DFT results

## Al₂CS [R3m, No. 160], P at the C position (PC), biaxially strained by -2% in the ordered crystal's own (0001) plane, 1 out of 7
PBE results
energy of substitution: -0.17 eV